PBE run on La2RuVO6 (space group P4/mmm) finished: ρ = 7.107 g/cc, mean NN distance = 2.106 Å, lattice parameter a = 3.998 Å, cell length c = 7.684 Å, mean distance d_avg of the 6 nearest atoms from the Ru site = 1.992 Å
PBEsol run on MgHF (space group #216) finished: ρ = 2.565 g/cc, mean NN distance = 2.104 Å, lattice parameter a = 4.859 Å, mean distance d_avg of the 8 nearest atoms from the Mg site = 2.104 Å
PBEsol run on Au2CuAl (space group #119) finished: ρ = 13.50 g/cc, mean NN distance = 2.688 Å, lattice parameter a = 3.801 Å, cell length c = 8.251 Å, mean distance d_avg of the 12 nearest atoms from the Au site = 2.766 Å
PBE run on Na2AuP (space group #63) finished: ρ = 5.144 g/cc, mean NN distance = 2.676 Å, lattice parameter a = 8.756 Å, b = 6.816 Å, cell length c = 5.926 Å, mean distance d_avg of the 15 nearest atoms from the Na site = 3.357 Å
rev-vdW-DF2 run on TiMoTe4 (space group #187) finished: ρ = 6.937 g/cc, mean NN distance = 2.756 Å, lattice parameter a = 3.623 Å, cell length c = 13.77 Å, mean distance d_avg of the 6 nearest atoms from the Ti site = 2.766 Å
PBE run on PbSiGe2 (space group #156) finished: ρ = 5.840 g/cc, mean NN distance = 2.520 Å, lattice parameter a = 4.203 Å, cell length c = 7.074 Å, mean distance d_avg of the 4 nearest atoms from the Pb site = 2.704 Å
PBE run on Co2Cu (space group #123) finished: ρ = 7.316 g/cc, mean NN distance = 2.381 Å, lattice parameter a = 4.037 Å, cell length c = 2.527 Å, mean distance d_avg of the 4 nearest atoms from the Co site = 2.381 Å
PBE+D3(BJ) run on VZrS4 (space group P2/m) finished: ρ = 3.975 g/cc, mean NN distance = 2.414 Å, lattice parameter a = 5.559 Å, b = 3.420 Å, cell length c = 5.942 Å, angle β between the conventional lattice vectors a and c = 90.28 deg
PBEsol run on α-Ti finished: ρ = 4.778 g/cc, mean NN distance = 2.836 Å, lattice parameter a = 2.896 Å, cell length c = 4.582 Å, mean distance d_avg of the 12 nearest atoms from the Ti site = 2.866 Å [experimental value: density 4.51 g/cm³ (α, hexagonal close-packed, 298 K), a = 2.95, c = 4.69 Å (hcp, 293 K, derived from rounded cell volume and c/a)]
PBEsol run on AuAg2In2 (space group Aea2) finished: ρ = 10.37 g/cc, mean NN distance = 2.741 Å, lattice parameter a = 7.453 Å, b = 5.812 Å, cell length c = 9.502 Å, mean distance d_avg of the 10 nearest atoms from the In site = 3.014 Å
PBE run on LuBiO3 (space group #140) finished: ρ = 8.894 g/cc, mean NN distance = 2.290 Å, lattice parameter a = 6.164 Å, cell length c = 8.489 Å, mean distance d_avg of the 6 nearest atoms from the Bi site = 2.289 Å
PBEsol run on LaAlO3 (space group P63/mmc) finished: ρ = 5.316 g/cc, mean NN distance = 1.965 Å, lattice parameter a = 3.700 Å, cell length c = 11.27 Å, shortest interatomic distance involving Al = 1.769 Å [experimental value: LaAlO3 (rhombohedral perovskite, R-3c): density 6.51 g/cm³]
PBEsol run on fluorite-type SrF2, -0.5% equibiaxial strain in (110) finished: ρ = 4.396 g/cc, mean NN distance = 2.484 Å, shortest F–X distance (X in the first shell) = 2.484 Å, maximum first-shell F–neighbour separation r_max = 2.493 Å, εzz (z normal to the (110) plane) = 0.431 % [experimental value: unstrained SrF2 (cubic, Fm-3m): density 4.277 g/cm³ (single crystal, 300 K)]
PBE run on Ag3PS4 (space group #121) finished: ρ = 4.513 g/cc, mean NN distance = 2.270 Å, lattice parameter a = 5.696 Å, cell length c = 10.95 Å, mean distance d_avg of the 4 nearest atoms from the Ag site = 2.572 Å
PBE run on ThCr2Si2-type Co2TlS2 (space group #139) finished: ρ = 7.048 g/cc, mean NN distance = 2.440 Å, lattice parameter a = 3.729 Å, cell length c = 13.09 Å, mean distance d_avg of the 4 nearest atoms from the Co site = 2.209 Å [experimental value: a = 3.741, c = 12.956 Å]
PBE+D3(BJ) run on ScSbSeTe2 (space group #8) finished: ρ = 5.974 g/cc, mean NN distance = 2.821 Å, lattice parameter a = 19.67 Å, b = 4.065 Å, cell length c = 7.020 Å, angle β between the conventional lattice vectors a and c = 97.19 deg
PBE run on ordered IrGe0.5Si0.5 (space group #4) finished: ρ = 14.13 g/cc, mean NN distance = 2.514 Å, lattice parameter a = 4.850 Å, b = 4.840 Å, cell length c = 4.857 Å, angle β between the conventional lattice vectors a and c = 91.12 deg
PBEsol run on Ga3PAs2 (space group #8) finished: ρ = 4.958 g/cc, mean NN distance = 2.393 Å, lattice parameter a = 6.838 Å, b = 11.85 Å, cell length c = 6.840 Å, angle β between the conventional lattice vectors a and c = 109.4 deg
PBEsol run on NbN (space group #225) finished: ρ = 8.501 g/cc, mean NN distance = 2.186 Å, lattice parameter a = 4.371 Å, mean distance d_avg of the 6 nearest atoms from the Nb site = 2.186 Å [experimental value: density 8.4 g/cm³ (fcc, 298 K), a = 4.39 Å (cubic, 298 K)]
PBE run on SiC (space group #156) finished: ρ = 3.079 g/cc, mean NN distance = 1.811 Å, lattice parameter a = 2.742 Å, cell length c = 9.961 Å, mean distance d_avg of the 4 nearest atoms from the C site = 1.700 Å [experimental value: SiC (moissanite, P63mc): density 3.22 g/cm³ (single crystal)]
PBE run on SnC3 (space group P-4m2) finished: ρ = 6.173 g/cc, mean NN distance = 1.811 Å, lattice parameter a = 2.985 Å, cell length c = 4.671 Å, mean distance d_avg of the 4 nearest atoms from the Sn site = 2.121 Å
PBE run on Mg5ZnS6 (space group #65) finished: ρ = 2.977 g/cc, mean NN distance = 2.587 Å, lattice parameter a = 5.207 Å, b = 15.61 Å, cell length c = 5.206 Å, mean distance d_avg of the 6 nearest atoms from the S site = 2.603 Å
PBEsol run on PtGe (space group #216) finished: ρ = 10.39 g/cc, mean NN distance = 2.404 Å, lattice parameter a = 5.552 Å, mean distance d_avg of the 4 nearest atoms from the Pt site = 2.404 Å
PBE run on ordered Hf0.25Zr0.75O2 (space group #25) finished: ρ = 3.758 g/cc, mean NN distance = 2.003 Å, lattice parameter a = 4.034 Å, b = 6.511 Å, cell length c = 9.759 Å, mean distance d_avg of the 5 nearest atoms from the Zr site = 2.052 Å